{"compound": "BaPd2Ag10", "space_group": "Fmmm", "method": "r2SCAN", "formation energy [eV/atom]": -0.12}
{"compound": "orthorhombic FrScO2", "space_group": "Pna21, #33", "method": "HSE06", "theoretical E_gap [eV]": 4.61}